Relaxed structures from a DFT study of SiH(CH3)3 adsorbed on Mo(110) precovered with 8.0 Cl per nm²

They can include metastable forms and reference structures, such as a clean host or a free molecule. Learned potentials proposed many of the starting structures, and made any amorphous part.

A slab (C3Cl9H10Mo64Si), relaxed in rev-vdW-DF2 with the first 32 atoms held:
87
Lattice="10.9074 0 0 -3.6358 10.2836 0 0 0 27.5" pbc="T T F"
Mo 0 0 6
Mo 2.727 0 6
Mo 5.454 0 6
Mo 8.181 0 6
Mo -0.909 2.571 6
Mo 1.818 2.571 6
Mo 4.545 2.571 6
Mo 7.272 2.571 6
Mo -1.818 5.142 6
Mo 0.909 5.142 6
Mo 3.636 5.142 6
Mo 6.363 5.142 6
Mo -2.727 7.713 6
Mo 0 7.713 6
Mo 2.727 7.713 6
Mo 5.454 7.713 6
Mo 0.909 1.285 8.226
Mo 3.636 1.285 8.226
Mo 6.363 1.285 8.226
Mo 9.089 1.285 8.226
Mo 0 3.856 8.226
Mo 2.727 3.856 8.226
Mo 5.454 3.856 8.226
Mo 8.181 3.856 8.226
Mo -0.909 6.427 8.226
Mo 1.818 6.427 8.226
Mo 4.545 6.427 8.226
Mo 7.272 6.427 8.226
Mo -1.818 8.998 8.226
Mo 0.909 8.998 8.226
Mo 3.636 8.998 8.226
Mo 6.363 8.998 8.226
Mo 1.818 2.571 10.447
Mo 6.348 5.147 10.439
Mo 2.737 7.702 10.441
Mo 8.169 7.723 10.445
Mo 4.559 10.277 10.445
Mo 2.732 0.003 10.457
Mo 5.429 0.017 10.481
Mo -0.907 2.576 10.458
Mo 4.542 2.567 10.457
Mo 7.272 2.57 10.461
Mo -1.794 5.124 10.48
Mo 0.906 5.138 10.458
Mo 3.651 5.163 10.454
Mo -0.001 7.713 10.461
Mo 5.455 7.714 10.547
Mo 7.259 10.266 10.461
Mo 6.393 1.25 12.538
Mo 0.936 1.321 12.533
Mo 2.704 3.824 12.522
Mo 8.147 3.894 12.539
Mo -0.951 6.443 12.537
Mo 0.955 8.98 12.54
Mo 9.126 1.306 12.666
Mo 5.425 3.836 12.664
Mo 1.808 6.394 12.664
Mo 4.509 6.376 12.655
Mo 7.332 6.374 12.683
Mo -1.809 9.042 12.665
Mo 3.57 9.041 12.685
Mo 6.398 9.048 12.657
Mo 3.577 1.324 12.925
Mo 0.057 3.814 12.926
Cl 5.36 2.104 14.61
Cl 1.843 2.63 14.597
Cl 9.177 3.037 14.605
Cl 5.831 5.454 14.592
Cl 0.196 5.757 14.611
Cl 3.198 7.318 14.591
Cl 7.712 8.075 14.571
Cl -0.198 9.665 14.609
Cl 5.058 9.962 14.585
H 0.419 0.446 15.906
Si 0.429 0.506 17.405
H -0.242 2.911 17.536
H 2.645 1.655 17.563
H 9.24 1.851 17.608
H 5.974 9.008 17.69
H -0.797 10.174 17.659
H 7.61 8.319 17.767
C -0.627 1.964 17.947
C 2.207 0.734 17.976
C 6.993 9.179 18.069
H -0.638 2.054 19.044
H 2.261 0.8 19.074
H 6.948 9.192 19.169

A slab (C3Cl9H10Mo64Si), relaxed in rev-vdW-DF2 with the first 32 atoms held:
87
Lattice="10.9074 0 0 -3.6358 10.2836 0 0 0 27.5" pbc="T T F"
Mo 0 0 6
Mo 2.727 0 6
Mo 5.454 0 6
Mo 8.181 0 6
Mo -0.909 2.571 6
Mo 1.818 2.571 6
Mo 4.545 2.571 6
Mo 7.272 2.571 6
Mo -1.818 5.142 6
Mo 0.909 5.142 6
Mo 3.636 5.142 6
Mo 6.363 5.142 6
Mo -2.727 7.713 6
Mo 0 7.713 6
Mo 2.727 7.713 6
Mo 5.454 7.713 6
Mo 0.909 1.285 8.226
Mo 3.636 1.285 8.226
Mo 6.363 1.285 8.226
Mo 9.089 1.285 8.226
Mo 0 3.856 8.226
Mo 2.727 3.856 8.226
Mo 5.454 3.856 8.226
Mo 8.181 3.856 8.226
Mo -0.909 6.427 8.226
Mo 1.818 6.427 8.226
Mo 4.545 6.427 8.226
Mo 7.272 6.427 8.226
Mo -1.818 8.998 8.226
Mo 0.909 8.998 8.226
Mo 3.636 8.998 8.226
Mo 6.363 8.998 8.226
Mo 1.818 2.571 10.447
Mo 6.349 5.147 10.44
Mo 2.737 7.702 10.441
Mo 8.169 7.723 10.445
Mo 4.559 10.277 10.445
Mo 2.731 0.003 10.457
Mo 5.429 0.017 10.481
Mo -0.907 2.576 10.458
Mo 4.542 2.567 10.458
Mo 7.272 2.57 10.461
Mo -1.794 5.124 10.481
Mo 0.906 5.138 10.458
Mo 3.651 5.163 10.454
Mo -0.001 7.713 10.461
Mo 5.454 7.714 10.547
Mo 7.259 10.267 10.461
Mo 0.935 1.321 12.534
Mo 6.392 1.25 12.537
Mo 2.704 3.824 12.523
Mo 8.148 3.894 12.54
Mo -0.952 6.443 12.537
Mo 0.955 8.98 12.54
Mo 9.127 1.307 12.665
Mo 5.425 3.835 12.664
Mo 1.808 6.393 12.664
Mo 4.509 6.376 12.655
Mo 7.332 6.376 12.684
Mo -1.809 9.041 12.665
Mo 3.568 9.039 12.684
Mo 6.398 9.048 12.657
Mo 3.577 1.324 12.926
Mo 0.057 3.814 12.926
Cl 5.361 2.103 14.61
Cl 1.85 2.622 14.598
Cl 9.178 3.036 14.606
Cl 5.832 5.454 14.591
Cl 0.196 5.756 14.611
Cl 3.198 7.317 14.591
Cl 7.71 8.08 14.576
Cl -0.198 9.665 14.607
Cl 5.051 9.963 14.579
H 0.358 0.475 15.91
Si 0.383 0.525 17.409
H 0.071 3.004 17.539
H 2.749 1.32 17.55
H 9.415 2.163 17.645
H 7.181 8.379 17.741
H 5.673 9.318 17.711
H -0.966 9.831 17.664
C 2.176 0.481 17.974
C -0.439 2.124 17.962
C 6.714 9.32 18.068
H 2.243 0.549 19.071
H -0.414 2.218 19.059
H 6.693 9.321 19.169

A slab (C3Cl9H10Mo64Si), relaxed in rev-vdW-DF2 with the first 32 atoms held:
87
Lattice="10.9074 0 0 -3.6358 10.2836 0 0 0 27.5" pbc="T T F"
Mo 0 0 6
Mo 2.727 0 6
Mo 5.454 0 6
Mo 8.181 0 6
Mo -0.909 2.571 6
Mo 1.818 2.571 6
Mo 4.545 2.571 6
Mo 7.272 2.571 6
Mo -1.818 5.142 6
Mo 0.909 5.142 6
Mo 3.636 5.142 6
Mo 6.363 5.142 6
Mo -2.727 7.713 6
Mo 0 7.713 6
Mo 2.727 7.713 6
Mo 5.454 7.713 6
Mo 0.909 1.285 8.226
Mo 3.636 1.285 8.226
Mo 6.363 1.285 8.226
Mo 9.089 1.285 8.226
Mo 0 3.856 8.226
Mo 2.727 3.856 8.226
Mo 5.454 3.856 8.226
Mo 8.181 3.856 8.226
Mo -0.909 6.427 8.226
Mo 1.818 6.427 8.226
Mo 4.545 6.427 8.226
Mo 7.272 6.427 8.226
Mo -1.818 8.998 8.226
Mo 0.909 8.998 8.226
Mo 3.636 8.998 8.226
Mo 6.363 8.998 8.226
Mo 1.818 2.57 10.448
Mo 6.349 5.147 10.44
Mo 2.737 7.701 10.44
Mo 8.169 7.724 10.445
Mo 4.559 10.276 10.445
Mo 2.731 0.003 10.457
Mo 5.429 0.017 10.481
Mo -0.907 2.576 10.457
Mo 4.542 2.567 10.457
Mo 7.272 2.57 10.461
Mo -1.794 5.124 10.481
Mo 0.906 5.138 10.457
Mo 3.651 5.163 10.454
Mo -0.001 7.713 10.461
Mo 5.455 7.714 10.547
Mo 7.259 10.266 10.461
Mo 6.392 1.25 12.537
Mo 0.935 1.321 12.534
Mo 2.704 3.824 12.523
Mo 8.147 3.894 12.54
Mo -0.952 6.443 12.537
Mo 0.956 8.98 12.54
Mo 9.127 1.307 12.665
Mo 5.425 3.835 12.664
Mo 1.807 6.393 12.664
Mo 4.509 6.377 12.655
Mo 7.332 6.376 12.684
Mo -1.81 9.041 12.665
Mo 3.568 9.039 12.684
Mo 6.398 9.048 12.658
Mo 3.577 1.324 12.926
Mo 0.056 3.814 12.925
Cl 5.361 2.103 14.61
Cl 1.853 2.62 14.598
Cl 9.177 3.036 14.605
Cl 5.831 5.454 14.591
Cl 0.196 5.755 14.61
Cl 3.198 7.316 14.591
Cl 7.71 8.08 14.577
Cl -0.197 9.664 14.607
Cl 5.05 9.962 14.578
H 0.35 0.473 15.9
Si 0.382 0.53 17.398
H 2.78 1.229 17.529
H 0.165 3.019 17.507
H 9.48 2.238 17.639
H -1.008 9.745 17.647
H 7.082 8.405 17.74
H 5.615 9.407 17.722
C -0.372 2.163 17.945
C 2.174 0.415 17.957
C 6.658 9.367 18.07
H -0.332 2.267 19.04
H 2.248 0.482 19.053
H 6.648 9.371 19.171

A slab (C3Cl9H10Mo64Si), relaxed in rev-vdW-DF2 with the first 32 atoms held:
87
Lattice="10.9074 0 0 -3.6358 10.2836 0 0 0 27.5" pbc="T T F"
Mo 0 0 6
Mo 2.727 0 6
Mo 5.454 0 6
Mo 8.181 0 6
Mo -0.909 2.571 6
Mo 1.818 2.571 6
Mo 4.545 2.571 6
Mo 7.272 2.571 6
Mo -1.818 5.142 6
Mo 0.909 5.142 6
Mo 3.636 5.142 6
Mo 6.363 5.142 6
Mo -2.727 7.713 6
Mo 0 7.713 6
Mo 2.727 7.713 6
Mo 5.454 7.713 6
Mo 0.909 1.285 8.226
Mo 3.636 1.285 8.226
Mo 6.363 1.285 8.226
Mo 9.089 1.285 8.226
Mo 0 3.856 8.226
Mo 2.727 3.856 8.226
Mo 5.454 3.856 8.226
Mo 8.181 3.856 8.226
Mo -0.909 6.427 8.226
Mo 1.818 6.427 8.226
Mo 4.545 6.427 8.226
Mo 7.272 6.427 8.226
Mo -1.818 8.998 8.226
Mo 0.909 8.998 8.226
Mo 3.636 8.998 8.226
Mo 6.363 8.998 8.226
Mo 1.818 2.571 10.445
Mo 6.349 5.149 10.443
Mo 2.738 7.701 10.441
Mo 8.169 7.724 10.443
Mo 4.559 10.277 10.444
Mo 2.73 0.003 10.457
Mo 5.43 0.017 10.48
Mo -0.907 2.576 10.458
Mo 4.543 2.567 10.457
Mo 7.272 2.571 10.462
Mo -1.794 5.125 10.481
Mo 0.905 5.138 10.458
Mo 3.65 5.162 10.456
Mo 0 7.712 10.461
Mo 5.454 7.714 10.547
Mo 7.258 10.266 10.46
Mo 6.394 1.25 12.538
Mo 0.935 1.323 12.529
Mo 2.702 3.822 12.525
Mo 8.149 3.894 12.54
Mo -0.955 6.445 12.538
Mo 0.958 8.978 12.536
Mo 9.125 1.308 12.668
Mo 5.422 3.835 12.666
Mo 1.808 6.391 12.666
Mo 4.509 6.377 12.656
Mo 7.336 6.382 12.684
Mo -1.811 9.038 12.665
Mo 3.571 9.041 12.685
Mo 6.4 9.049 12.658
Mo 3.58 1.326 12.921
Mo 0.056 3.816 12.929
Cl 5.358 2.105 14.606
Cl 1.82 2.603 14.596
Cl 9.178 3.037 14.61
Cl 5.837 5.456 14.588
Cl 0.194 5.762 14.61
Cl 3.199 7.32 14.59
Cl 7.708 8.095 14.592
Cl -0.193 9.669 14.595
Cl 5.061 9.966 14.585
H 0.363 0.328 16.193
H -1.217 8.415 17.122
C 0.375 0.697 17.23
H 3.101 1.133 17.207
H 0.098 1.763 17.21
H 10.497 0.156 17.783
Si 2.056 0.438 18.033
C -1.173 8.886 18.116
H -0.165 8.718 18.524
H -1.891 8.36 18.765
H 1.871 2.265 19.726
C 2.073 1.184 19.759
H 3.048 1.039 20.247
H 1.306 0.718 20.396

A slab (C3Cl9H10Mo64Si), relaxed in rev-vdW-DF2 with the first 32 atoms held:
87
Lattice="10.9074 0 0 -3.6358 10.2836 0 0 0 27.5" pbc="T T F"
Mo 0 0 6
Mo 2.727 0 6
Mo 5.454 0 6
Mo 8.181 0 6
Mo -0.909 2.571 6
Mo 1.818 2.571 6
Mo 4.545 2.571 6
Mo 7.272 2.571 6
Mo -1.818 5.142 6
Mo 0.909 5.142 6
Mo 3.636 5.142 6
Mo 6.363 5.142 6
Mo -2.727 7.713 6
Mo 0 7.713 6
Mo 2.727 7.713 6
Mo 5.454 7.713 6
Mo 0.909 1.285 8.226
Mo 3.636 1.285 8.226
Mo 6.363 1.285 8.226
Mo 9.089 1.285 8.226
Mo 0 3.856 8.226
Mo 2.727 3.856 8.226
Mo 5.454 3.856 8.226
Mo 8.181 3.856 8.226
Mo -0.909 6.427 8.226
Mo 1.818 6.427 8.226
Mo 4.545 6.427 8.226
Mo 7.272 6.427 8.226
Mo -1.818 8.998 8.226
Mo 0.909 8.998 8.226
Mo 3.636 8.998 8.226
Mo 6.363 8.998 8.226
Mo 1.818 2.571 10.446
Mo 6.35 5.148 10.442
Mo 2.738 7.702 10.444
Mo 8.17 7.723 10.443
Mo 4.559 10.277 10.443
Mo 2.73 0.003 10.457
Mo 5.429 0.017 10.481
Mo -0.908 2.575 10.457
Mo 4.543 2.566 10.457
Mo 7.271 2.571 10.462
Mo -1.794 5.125 10.481
Mo 0.904 5.138 10.456
Mo 3.649 5.16 10.458
Mo 0 7.713 10.462
Mo 5.454 7.713 10.545
Mo 7.258 10.265 10.459
Mo 6.395 1.247 12.539
Mo 0.935 1.323 12.528
Mo 2.7 3.82 12.528
Mo 8.148 3.894 12.539
Mo -0.955 6.445 12.54
Mo 0.954 8.982 12.539
Mo 9.121 1.307 12.666
Mo 5.42 3.835 12.667
Mo 1.805 6.387 12.664
Mo 4.513 6.374 12.652
Mo 7.334 6.382 12.684
Mo -1.808 9.037 12.667
Mo 3.573 9.047 12.682
Mo 6.4 9.048 12.656
Mo 3.578 1.326 12.925
Mo 0.057 3.818 12.926
Cl 5.362 2.111 14.605
Cl 1.82 2.57 14.608
Cl 9.18 3.036 14.608
Cl 5.836 5.457 14.591
Cl 0.199 5.759 14.608
Cl 3.199 7.317 14.57
Cl 7.709 8.1 14.59
Cl -0.202 9.666 14.606
Cl 5.079 9.969 14.589
H 2.603 9.79 16.29
H 5.067 7.835 16.867
C 2.453 9.82 17.38
H 2.187 7.082 17.586
H 1.389 10.034 17.563
H 6.675 0.383 17.774
C 4.808 7.888 17.935
Si 2.973 8.207 18.197
H 5.115 6.94 18.401
H 5.41 8.694 18.385
C 2.592 8.268 20.037
H 1.519 8.429 20.218
H 2.879 7.331 20.536
H 3.141 9.089 20.524
